compound	symmetry	case	theory	theoretical band gap [eV]
cubic RhRuFeGe	F-43m	-	DFT-HSE06	0.00
trigonal HgCdSe2	P3m1	2 + 2 superlattice	TASK	0.58
L12 PtNi3	Pm-3m	+1% biaxial strain in the (001) plane	WC	0.00
hexagonal Nb2AlB6	P6/mmm	-	HSEsol	0.00